* free-standing (001) slab of polar orthorhombic (Pca21) ZrO2 with 6 cation layers, polar c axis, 1×2 supercell, 2 OH⁻ adsorbed on the positive surface and as many H⁺ on the negative, 1 Zn substituting for Zr and 1 O vacancy, all per 53 Å² cell, dopants in the central layers: LDA on r2SCAN+rVV10 geometries (remark: not checked against measurements; the doped film is only metastable; includes a rearrangement of a face) solution energy, taking up wurtzite ZnO and giving off monoclinic ZrO2 0.927 eV per Zn
* unsupported slab model of β-Ga2O3(100) built from 6 cation layers of the C2/m crystal, hkl referred to a 12.2×3.0×5.8 Å cell, p(2×1) surface cell, clean surfaces, 2 Zn substituting Ga and 1 O vacancy per 35 Å², dopants in cation layer 2: r2SCAN on r2SCAN+rVV10 geometries (remark: not checked against measurements) solution energy (taking up wurtzite ZnO and giving off β-Ga2O3) 0.817 eV per Zn, change in vacuum-level discontinuity on dopant incorporation (surface near the dopants minus remote surface) -0.09 eV